Calculated properties

Q: What does LAK on r2SCAN geometries give for a Ga atom (bonded to 4 O; 3.50 Å from the defect) at an O vacancy holding one H (charge -1; as H on metal; the missing O was bonded to 1 In, 2 Ga and 1 Zn; nearest metals Ga at 1.8 Å, Ga at 2.1 Å, In at 2.3 Å, Zn at 2.4 Å and In at 3.7 Å) in non-crystalline InGaZnO4 (remark: such values missed their lab check; a learned potential made the glass; metals trap two of the electrons, and in HSE06 such forms are almost never as stable as charge +1; the sign means little, as η is near 1)?
A: The ⁷¹Ga QCC (C_Q) is 13.1 MHz.

Task: estimate the LAK on r2SCAN geometries result for a Ga atom (neighbours O at 1.82, 1.89 and 1.90 Å; H at 1.55 Å; nearest metal Zn at 2.90 Å; 1.55 Å from the defect) at an O vacancy holding one H (charge +1; as H on metal; the missing O was bonded to 2 Ga and 1 Zn; nearest metals Ga at 1.8 Å, Zn at 2.3 Å, Ga at 2.3 Å, Zn at 3.1 Å and Ga at 3.1 Å) in amorphous 1:3:6 indium-gallium-zinc oxide (remark: such values missed their lab check; a learned potential made the glass).
Answer: ⁷¹Ga QCC (C_Q) -25.2 MHz and asymmetry parameter η of the electric field gradient tensor 0.38

Task: estimate the r2SCAN with semicore states result for a Ga atom (bonded to 4 O at 1.80 to 1.86 Å) (the higher in coupling of 2 such) in amorphous Ga-Zn oxide (Ga:Zn = 1:1) (defect-free, quenched sample 1) (remark: such values missed their lab check; a learned potential made the glass; the sign means little, as η is near 1).
Answer: ⁷¹Ga QCC (C_Q) -15.2 MHz

Q: What does LAK on r2SCAN geometries give for a Ga atom (bonded to 4 O at 1.82 to 1.91 Å) in amorphous In-Ga oxide (In:Ga = 1:5) (defect-free, quenched sample 2) (remark: such values missed their lab check; a learned potential made the glass)?
A: The ⁷¹Ga QCC (C_Q) is 13.2 MHz.

Q: What does LAK on r2SCAN geometries give for a Ga atom (bonded to 4 O; 2.80 Å from the defect) at interstitial H (charge +1; as a hydroxyl; nearest metals Ga at 2.3 Å, Ga at 2.6 Å, Ga at 2.7 Å, Ga at 2.8 Å and Ga at 2.9 Å) in non-crystalline Ga2O3 (remark: such values missed their lab check; a learned potential made the glass; includes a lasting rearrangement of the glass)?
A: The ⁷¹Ga QCC (C_Q) is -21.9 MHz.

Q: What does r2SCAN give for a Ga atom (neighbours O at 1.84, 1.85, 1.89, 1.95 and 2.28 Å; nearest metal Ga at 2.90 Å; 2.37 Å from the defect) at interstitial H (charge +1; as a hydroxyl; nearest metals Ga at 2.4 Å, Zn at 2.5 Å, Zn at 2.5 Å, Ga at 2.7 Å and Ga at 2.8 Å) in amorphous Ga-Zn oxide (Ga:Zn = 2:1) (remark: such values missed their lab check; a learned potential made the glass; the sign means little, as η is near 1)?
A: The ⁷¹Ga QCC (C_Q) is -16.8 MHz and the asymmetry parameter η of the electric field gradient tensor is 0.95.

Q: What does r2SCAN give for a Ga atom (neighbours O at 1.84, 1.85 and 1.87 Å; H at 1.56 Å; nearest metal Ga at 2.96 Å; 1.56 Å from the defect) at an O vacancy holding two H (charge 0; as two H on metals; the missing O was bonded to 4 Ga; nearest metals Ga at 1.6 Å, Ga at 2.1 Å, Ga at 2.3 Å, Ga at 2.3 Å and Ga at 3.2 Å) in amorphous In-Ga oxide (In:Ga = 1:2) (remark: such values missed their lab check; a learned potential made the glass)?
A: The ⁷¹Ga QCC (C_Q) is -16.3 MHz and the asymmetry parameter η of the electric field gradient tensor is 0.44.

Q: What does r2SCAN give for a Ga atom (bonded to 4 O at 1.82 to 1.86 Å) (the lower in coupling of 2 such) in amorphous 1:3:2 indium-gallium-zinc oxide (melt-quench model no. 2, without defects) (remark: such values missed their lab check; a learned potential made the glass)?
A: The ⁷¹Ga QCC (C_Q) is -13.3 MHz and the asymmetry parameter η of the electric field gradient tensor is 0.43.

Task: estimate the LAK on r2SCAN geometries result for a Ga atom (bonded to 4 O at 1.80 to 1.86 Å) in amorphous In-Ga-Zn oxide (In:Ga:Zn = 1:1:2) (defect-free, quenched sample 3) (remark: such values missed their lab check; a learned potential made the glass).
Answer: ⁷¹Ga QCC (C_Q) 11.6 MHz

Task: estimate the LAK on r2SCAN geometries result for a Ga atom (neighbours O at 1.84, 1.86, 1.97 and 2.06 Å; H at 1.66 Å; nearest metal In at 3.20 Å; 1.66 Å from the defect) at an O vacancy holding one H (charge -1; as H on metal; the missing O was bonded to 1 In, 2 Ga and 1 Zn; nearest metals Ga at 1.8 Å, In at 2.0 Å, In at 2.2 Å, Zn at 2.5 Å and In at 3.2 Å) in amorphous In-Ga-Zn oxide (In:Ga:Zn = 1:2:1) (remark: such values missed their lab check; a learned potential made the glass; the structure isn't a minimum in HSE06; metals trap two of the electrons, and in HSE06 such forms are almost never as stable as charge +1; the sign means little, as η is near 1).
Answer: ⁷¹Ga QCC (C_Q) 19.4 MHz and asymmetry parameter η of the electric field gradient tensor 0.90

Q: What does r2SCAN give for a Ga atom (with a share of the trapped electrons; neighbours O at 1.86, 1.86 and 1.92 Å; nearest metal In at 2.61 Å; 2.62 Å from the defect) at an O vacancy holding one H (charge -1; as H on metal; the missing O was bonded to 3 In and 1 Ga; nearest metals In at 2.2 Å, In at 2.2 Å, Ga at 2.6 Å, In at 2.9 Å and In at 3.0 Å) in amorphous 4:1:1 indium-gallium-zinc oxide (remark: such values missed their lab check; a learned potential made the glass; metals trap two of the electrons, and in HSE06 such forms are almost never as stable as charge +1; includes a lasting rearrangement of the glass)?
A: The ⁷¹Ga QCC (C_Q) is -19.6 MHz and the asymmetry parameter η of the electric field gradient tensor is 0.58.

Task: estimate the HSE06 on r2SCAN geometries result for a Ga atom (bonded to 4 O; 3.49 Å from the defect) at interstitial H (charge -1; as a hydroxyl; nearest metals Ga at 2.4 Å, Zn at 2.5 Å, Zn at 2.5 Å, Zn at 2.6 Å and Zn at 3.0 Å) in amorphous Ga-Zn-O with Ga:Zn = 1:2 (remark: such values missed their lab check; a learned potential made the glass; it may ionize in a larger cell; metals trap two of the electrons, and in HSE06 such forms are almost never as stable as charge +1).
Answer: ⁷¹Ga QCC (C_Q) 25.8 MHz

Task: estimate the HSE06 on r2SCAN geometries result for a Ga atom (bonded to 4 O at 1.81 to 1.91 Å) in amorphous 2:3:1 indium-gallium-zinc oxide (melt-quench model no. 1, without defects) (remark: such values missed their lab check; a learned potential made the glass; the sign means little, as η is near 1).
Answer: ⁷¹Ga QCC (C_Q) -10.1 MHz

Task: estimate the r2SCAN result for a Ga atom (bonded to 6 O; 3.79 Å from the defect) at interstitial H (charge +1; as a hydroxyl; nearest metals Zn at 2.2 Å, Ga at 2.4 Å, Zn at 2.4 Å, In at 2.6 Å and In at 2.8 Å) in amorphous 2:1:1 indium-gallium-zinc oxide (remark: such values missed their lab check; a learned potential made the glass).
Answer: ⁷¹Ga QCC (C_Q) 9.0 MHz and asymmetry parameter η of the electric field gradient tensor 0.20

Q: What does r2SCAN give for a Ga atom (bonded to 4 O and 1 H; to 4 O without the defect; 2.04 Å from the defect) at interstitial H (charge -1; as H on metal; nearest metals Ga at 1.5 Å, Ga at 2.0 Å, Ga at 3.2 Å, Zn at 3.3 Å and Ga at 3.6 Å) in amorphous Ga-Zn oxide (Ga:Zn = 5:1) (remark: such values missed their lab check; a learned potential made the glass; usually not the lowest form at this charge; includes a lasting rearrangement of the glass)?
A: The ⁷¹Ga QCC (C_Q) is -19.5 MHz and the asymmetry parameter η of the electric field gradient tensor is 0.68.

Q: What does r2SCAN give for a Ga atom (bonded to 5 O at 1.89 to 1.99 Å) in amorphous 5:1:6 indium-gallium-zinc oxide (melt-quench model no. 3, without defects) (remark: such values missed their lab check; a learned potential made the glass; the sign means little, as η is near 1)?
A: The ⁷¹Ga QCC (C_Q) is -12.7 MHz and the asymmetry parameter η of the electric field gradient tensor is 0.93.